DFT results

NaAgIn2S4 (I-4) was studied in r2SCAN+rVV10, where its formation energy equals -0.8 eV per atom.
Within r²SCAN, Ca₂ZrTiSi₂O₁₀ (P-1) is found to have a quadrupole coupling size (Zr) of 40.8 MHz, a highest NQR line (Zr) of 12.0 MHz, a field gradient Vzz (Ti) of -11.7 ×10²¹ V/m², a field gradient's asymmetry (Ti) of 0.13, a quadrupole coupling size (Ti) of 70.1 MHz and a highest NQR line (Ti) of 15.0 MHz.